Q: What does PBE0 give for delafossite CuGaO₂?
A: The highest Γ-point phonon frequency including LO-TO splitting is 766 cm⁻¹.

Task: estimate the r2SCAN+rVV10 result for Cu₃N (copper nitride) (space group Pm3̄m).
Answer: highest Γ-point phonon frequency including LO-TO splitting 689 cm⁻¹ and long-wavelength LO phonon frequency ωLO 689 cm⁻¹

Task: estimate the PBE result for chalcopyrite AgGaS₂ (space group I4̄2d).
Answer: highest Γ-point phonon frequency including LO-TO splitting 365 cm⁻¹

Task: estimate the r2SCAN, harmonic result for monoclinic Ga2S3 (space group Cc).
Answer: highest Γ-point phonon frequency including LO-TO splitting 432 cm⁻¹
As measured, Ga2S3 (γ, F-43m) has a zone-centre LO phonon of 10.8 THz (298 K, infrared reflectivity).

Task: estimate the r2SCAN0 result for BN (space group F-43m).
Answer: highest Γ-point phonon frequency including LO-TO splitting 1353 cm⁻¹ and long-wavelength LO phonon frequency ωLO 1353 cm⁻¹
In the lab, it shows a zone-centre LO phonon of 1305 cm⁻¹ (cubic, zero-pressure intercept of linear pressure fit, Raman spectroscopy).

Task: estimate the PBEsol result for GdFeO3-type YTiO₃ (remark: the same as without the splitting, since it is a metal in PBEsol).
Answer: highest Γ-point phonon frequency including LO-TO splitting 542 cm⁻¹

Task: estimate the OFR2 result for diamond cubic Sn (remark: the same as without the splitting, since it has no polar mode).
Answer: highest Γ-point phonon frequency including LO-TO splitting 186 cm⁻¹
In experiments on it, the zone-centre LO phonon is 200 cm⁻¹ (298 K, semiconducting form).

Task: estimate the vdW-DF2 result for Ti₂InC (titanium indium carbide) (space group P6₃/mmc) (remark: the same as without the splitting, since it is a metal in vdW-DF2).
Answer: highest Γ-point phonon frequency including LO-TO splitting 567 cm⁻¹

Task: estimate the r2SCAN+D3 result for rock-salt RbI (space group Fm-3m).
Answer: highest Γ-point phonon frequency including LO-TO splitting 105 cm⁻¹ and long-wavelength LO phonon frequency ωLO 105 cm⁻¹
In the lab, it shows a zone-centre LO phonon of 103 cm⁻¹ (infrared reflectivity oscillator fit).

Q: What does PBE0 give for K2CrO4 (space group Pnma)?
A: The highest Γ-point phonon frequency including LO-TO splitting is 1021 cm⁻¹.

Q: What does HSE06 give for ilmenite NiTiO₃ (space group R3̄)?
A: The highest Γ-point phonon frequency including LO-TO splitting is 794 cm⁻¹.

Q: What does revPBE give for K2NiF4-type Sr₂TiO₄?
A: The highest Γ-point phonon frequency including LO-TO splitting is 665 cm⁻¹.

Q: What does revPBE give for rock-salt CaSe?
A: The highest Γ-point phonon frequency including LO-TO splitting is 247 cm⁻¹ and the long-wavelength LO phonon frequency ωLO is 247 cm⁻¹.
Experimentally, it has a zone-centre LO phonon of 220 cm⁻¹.

Q: What does B3LYP give for CuCrO₂ (copper chromium oxide) (space group R3̄m)?
A: The highest Γ-point phonon frequency including LO-TO splitting is 750 cm⁻¹.

Task: estimate the PBE+D3 result for LiNiPO₄ (space group Pnma) (remark: D3 may have made this false).
Answer: highest Γ-point phonon frequency including LO-TO splitting 1122 cm⁻¹

Q: What does r2SCAN+rVV10 give for rock-salt RbBr (space group Fm-3m)?
A: The highest Γ-point phonon frequency including LO-TO splitting is 130 cm⁻¹ and the long-wavelength LO phonon frequency ωLO is 130 cm⁻¹.
Experiment gives RbBr (Fm-3m) a zone-centre LO phonon of 129 cm⁻¹ (at 77 or 295 K).

Task: estimate the LDA result for K2SO4 (space group Pnma).
Answer: highest Γ-point phonon frequency including LO-TO splitting 1193 cm⁻¹

Q: What does PBE0 give for spinel ZnCo₂O₄?
A: The highest Γ-point phonon frequency including LO-TO splitting is 751 cm⁻¹.

Task: estimate the RPBE result for 1T-ZrSe₂ (space group P3̄m1) (remark: it relaxed far from the starting structure).
Answer: highest Γ-point phonon frequency including LO-TO splitting 245 cm⁻¹

Q: What does PBE give for KNb₃O₈ (potassium niobium oxide) (space group Cmcm)?
A: The highest Γ-point phonon frequency including LO-TO splitting is 964 cm⁻¹.

Q: What does HSE06+D3 give for zinc-blende InP (space group F-43m)?
A: The highest Γ-point phonon frequency including LO-TO splitting is 358 cm⁻¹ and the long-wavelength LO phonon frequency ωLO is 358 cm⁻¹.
When it is measured, the zone-centre LO phonon is 345 cm⁻¹ (zincblende).

Task: estimate the BLYP result for LiV₃O₈ (lithium vanadium oxide) (space group P2₁/m).
Answer: highest Γ-point phonon frequency including LO-TO splitting 1010 cm⁻¹

Task: estimate the revPBE+D3 result for Ag₂WO₄ (silver tungsten oxide) (space group Pnn2).
Answer: highest Γ-point phonon frequency including LO-TO splitting 860 cm⁻¹

Q: What does r2SCAN+D4 give for B1 AgF (remark: the same as without the splitting, since it is a metal in r²SCAN+D4)?
A: The highest Γ-point phonon frequency including LO-TO splitting is 200 cm⁻¹.
Experimentally, it has a zone-centre LO phonon of 9.6 THz, or 320 cm⁻¹ (NaCl structure).

Task: estimate the r2SCAN+rVV10 result for HoPO₄ (space group I4₁/amd).
Answer: highest Γ-point phonon frequency including LO-TO splitting 1194 cm⁻¹

Q: What does BLYP give for rock-salt MgO?
A: The highest Γ-point phonon frequency including LO-TO splitting is 675 cm⁻¹ and the long-wavelength LO phonon frequency ωLO is 675 cm⁻¹.
In experiments on it, the zone-centre LO phonon is 725 cm⁻¹ (cubic).

Task: estimate the AM05 result for rock-salt EuSe (space group Fm-3m) (remark: the same as without the splitting, since it is a metal in AM05).
Answer: highest Γ-point phonon frequency including LO-TO splitting 147 cm⁻¹
Experiment gives it a zone-centre LO phonon of 182 cm⁻¹ (face centered cubic).

Task: estimate the SCAN result for Ti2AlC MAX phase (space group P63/mmc) (remark: the same as without the splitting, since it is a metal in SCAN).
Answer: highest Γ-point phonon frequency including LO-TO splitting 662 cm⁻¹

Task: estimate the HSE06+D3 result for rhombohedral CrBr₃ (remark: D3 may have made this false).
Answer: highest Γ-point phonon frequency including LO-TO splitting 328 cm⁻¹

Task: estimate the r2SCAN0 result for cubic SrF₂ (space group Fm3̄m).
Answer: highest Γ-point phonon frequency including LO-TO splitting 397 cm⁻¹ and long-wavelength LO phonon frequency ωLO 397 cm⁻¹
When SrF2 (Fm-3m) is measured, the zone-centre LO phonon is 382 cm⁻¹ (fluorite, 298 K).